Relaxed structures from a DFT study of an O vacancy near the interface of HfO2/SiO2 on Si(110)

They can include metastable forms and reference structures, such as a clean host or a free molecule. Learned potentials proposed many of the starting structures, and made any amorphous part.

A reaction's end (H5Hf34O129Si122, charge +1), relaxed in HSE06:
290
Lattice="10.8885 0 0 0 11.549 0 -0.6497 0.8591 35.8661" pbc="T T T"
Si 2.659 9.913 0.129
Si 2.45 5.891 0.175
Si 1.251 7.965 0.272
Si 6.776 8.008 0.263
Si 7.981 10.067 0.321
Si 6.861 4.013 0.427
Si 8.091 6.044 0.351
Si 6.585 0.411 0.528
Si 8.191 2.079 0.521
Si 1.309 0.234 0.551
Si 2.594 2.187 0.572
Si 1.138 3.999 0.574
Si 3.982 5.997 2.079
Si 5.361 7.943 2.178
Si 3.936 9.829 2.17
Si 5.404 4.101 2.303
Si 9.405 6.036 2.321
Si 10.803 7.966 2.261
Si 9.386 9.885 2.265
Si 5.236 0.228 2.386
Si 10.835 0.187 2.443
Si 9.508 2.12 2.428
Si 3.993 2.207 2.423
Si 10.733 4.097 2.476
Si 2.643 6.017 4.111
Si 6.69 0.21 4.234
Si 6.722 4.102 4.243
Si 8.056 6.037 4.233
Si 1.248 7.928 4.198
Si 6.66 7.926 4.165
Si 2.632 9.824 4.171
Si 8.044 9.834 4.205
Si 1.301 0.206 4.306
Si 8.037 2.141 4.256
Si 2.588 2.183 4.296
Si 1.261 4.12 4.319
Si 5.326 0.223 6.141
Si 5.334 4.089 6.141
Si 3.962 6.005 6.092
Si -0.097 7.922 6.14
Si 5.323 7.919 6.098
Si 3.981 9.84 6.114
Si 9.405 9.834 6.139
Si 10.766 0.215 6.157
Si 3.985 2.161 6.173
Si 9.415 2.153 6.178
Si 10.767 4.094 6.224
Si 9.409 6.018 6.152
Si 1.267 0.215 8.028
Si 8.03 6.009 8.049
Si 6.65 7.912 8.03
Si 6.676 0.225 8.059
Si 2.613 2.152 8.079
Si 8.041 2.152 8.102
Si 1.25 4.072 8.143
Si 6.681 4.075 8.067
Si 2.619 5.985 8.061
Si 1.272 7.925 8.055
Si 2.624 9.845 8.053
Si 8.017 9.829 8.057
Si 9.453 6.017 9.909
Si 5.279 7.904 9.947
Si -0.155 11.747 9.864
Si 9.441 2.14 10.012
Si 3.928 2.155 10.026
Si 5.341 4.046 10.005
Si 3.949 5.949 10.027
Si -0.099 7.938 9.962
Si 3.944 9.845 10.022
Si 9.39 9.833 9.968
Si 5.302 11.77 9.966
Si -0.128 4.09 10.069
Si 2.397 2.185 11.849
Si 6.886 4.035 11.803
Si 8.114 6.011 11.791
Si 6.729 7.892 11.776
Si 1.152 11.749 11.752
Si 6.7 11.781 11.839
Si 1.275 7.885 11.874
Si 8.061 9.834 11.924
Si 8.136 2.068 11.973
Si 2.571 5.953 11.979
Si 2.552 9.862 11.96
Si 1.056 4.084 12.126
Si 5.402 4.113 13.528
Si 5.185 0.448 13.591
Si 3.867 2.355 13.591
Si 5.402 8.014 13.672
Si 4.126 9.937 13.739
Si -0.116 11.713 13.693
Si 4.094 6.014 13.79
Si 9.302 5.999 13.793
Si -0.058 7.785 13.776
Si 9.506 9.69 13.829
Si 9.239 1.899 14.108
Si 10.459 3.994 14.143
O 1.241 11.848 14.672
H 5.917 0.714 14.83
H 8.315 6.217 14.886
O 6.363 8.326 14.966
O 3.317 2.791 15.117
O 5.653 3.973 15.198
O 0.836 7.786 15.187
O 3.527 5.487 15.278
O 8.755 9.341 15.263
O 8.264 1.476 15.401
O 3.866 9.731 15.364
O 0.247 4.228 15.659
Si 4.125 4.045 15.832
Si 7.282 9.234 15.924
O 6.85 10.792 16.1
Si 1.246 11.516 16.239
O 0.428 10.13 16.377
Si 7.619 0.585 16.616
Si 0.928 8.605 16.564
Si 3.443 9.907 16.888
O 2.682 11.339 16.942
O 0.482 1.121 17.008
Si -0.144 4.486 17.192
O 2.427 8.666 17.17
O 4.047 3.932 17.423
O 9.391 5.37 17.358
O 7.199 8.508 17.352
O 6.535 1.415 17.518
O 8.775 11.641 17.644
O -0.036 8.011 17.691
O 10.396 3.147 18.022
O 1.041 5.227 18.013
O 4.517 9.916 18.102
Si 0.451 1.909 18.388
O 7.039 5.874 18.641
Si 8.628 5.741 18.707
O 1.908 2.296 18.998
Si 6.501 1.789 19.1
O 8.969 7.318 19.152
Hf 6.84 7.926 19.163
Si 10.469 7.988 19.235
Hf 3.623 3.704 19.323
O 7.293 3.148 19.356
Hf 9.097 11.116 19.491
O -0.132 1.002 19.636
Si 1.22 5.525 19.615
Si 4.21 9.475 19.65
O 4.987 2.047 19.735
O 4.757 7.9 19.662
O 2.807 5.562 19.848
O 7.694 9.603 19.91
O 7.236 0.595 19.967
O 0.557 6.964 20.004
O 10.354 9.425 19.972
O 8.971 4.976 20.093
O 2.714 9.778 20.122
O 0.548 4.351 20.491
O 4.99 4.761 20.494
Hf 6.967 4.542 20.721
O 5.205 10.117 20.746
O 6.665 6.71 21.009
Hf 1.58 1.454 21.052
O 2.968 2.937 21.117
Hf 4.446 6.62 21.389
O 9.01 11.276 21.533
Hf 6.887 10.753 21.604
O 3.138 12.017 21.78
Hf 4.559 2.086 21.945
Hf 10.057 4.632 21.929
O 3.058 7.948 22.034
O 0.69 11.192 21.982
O 6.353 3.049 22.069
O 9.498 7.448 22.106
Hf 2.444 9.982 22.121
Hf 9.956 9.42 22.233
O 8.04 5.018 22.516
O 7.759 9.216 22.643
O 5.616 12 22.631
O 9.392 2.859 22.719
O 0.967 2.148 22.809
O 3.355 5.558 22.783
Hf 7.691 7.107 22.806
O 0.91 8.765 22.934
O 0.467 5.541 22.993
O 5.564 7.364 23.097
Hf 10.097 0.863 23.217
Hf 1.738 6.962 23.444
O 3.716 2.857 23.712
Hf 7.523 2.861 23.761
O 3.724 10.005 23.752
O 8.173 0.926 23.86
O 9.787 10.491 23.899
O 5.927 4.632 24.455
Hf 3.964 4.802 24.503
Hf 4.815 8.464 24.589
O 6.204 10.111 24.632
Hf 4.889 11.657 24.554
Hf 1.847 2.284 24.715
O 6.013 1.823 24.848
O 8.272 6.66 24.754
O 3.277 7.078 24.845
O 0.132 1.167 25.009
O 3.051 0.764 25.256
O 2.038 4.253 25.252
O 0.625 6.773 25.373
Hf 8.217 10.522 25.35
O 7.898 3.473 25.663
Hf 7.083 5.402 26.007
O 5.8 7.042 25.985
O 9.593 9.155 25.957
Hf 9.723 7.289 26.112
O 8.823 12.004 26.444
O 4.431 9.186 26.56
O 5.126 11.761 26.63
O 3.846 5.356 26.654
Hf 6.414 2.284 26.775
Hf 1.687 5.633 26.787
O 1.549 2.044 26.908
Hf -0.184 12.075 27.036
O 7.312 9.865 27.057
O 4.375 2.498 27.282
O 8.5 6.106 27.334
O 1.653 10.815 27.349
Hf 3.159 0.765 27.389
O 6.198 4.209 27.434
Hf 4.377 7.303 27.421
O 0.076 4.673 27.582
O 2.358 7.496 27.592
Hf 5.652 10.185 27.851
O -0.238 7.425 28.002
Hf 1.043 9.02 28.25
Hf 4.347 4.175 28.406
O 6.781 1.434 28.512
O 10.368 1.785 28.454
O 2.402 4.504 28.471
O 10.327 10.473 28.483
Hf 0.964 3.032 28.722
O 5.281 8.487 28.876
Hf 9.683 5.689 28.983
O 4.861 6.053 29.017
O 4.175 11.342 29.033
O 2.55 1.772 29.319
O 8.156 4.64 29.808
Si 9.557 10.673 29.905
O 8.046 11.239 29.858
Si 7.244 1.084 30.008
O 1.756 8.97 30.02
O 0.126 4.406 30.113
O 4.587 3.28 30.379
O 9.429 9.21 30.489
Hf 3.985 0.999 30.558
Hf 5.372 7.292 30.56
O 8.221 2.181 30.652
O 9.669 6.734 30.664
O -0.373 11.572 30.838
O 5.904 0.882 30.907
O 7.222 7.72 30.929
Si 8.121 3.721 31.118
Si 8.788 7.945 31.23
O 4.01 8.433 31.339
Si 2.417 8.564 31.456
O 0.459 2.405 31.556
Si 5.196 4.118 31.642
Si 0.026 3.967 31.678
O 4.867 5.649 31.677
O 1.806 7.137 31.927
O 6.725 3.82 31.976
Si -0.118 0.968 32.103
O 9.365 4.066 32.127
O 1.149 4.707 32.6
O 2.067 9.675 32.552
H 3.266 3.584 32.779
O 8.895 8.271 32.809
O 9.392 1.153 32.922
O 4.205 3.34 32.903
Si 2.51 11.202 32.965
O 1.054 11.963 33.032
Si 1.306 6.252 33.165
O -0.175 6.621 33.637
Si 9.598 7.674 34.107
Si 9.053 1.191 34.497
O 2.295 6.412 34.453
Si 4.403 3.162 34.644
O 2.875 11.031 34.593
O 8.226 2.528 34.919
H 5.244 8.812 34.925
O 8.26 11.375 34.886
O 5.118 1.775 34.98
O 2.857 3.172 35.025
O 5.216 4.496 34.982
O 8.508 6.865 34.97
O -0.569 8.845 34.956
O -0.418 1.296 35.215
H -0.427 4.646 35.285
